First-principles data

rVV10 gives C7H9NO2S [P1] (remark: doubtful: the cell isn't fully relaxed) a calculated band gap of 3.95 eV.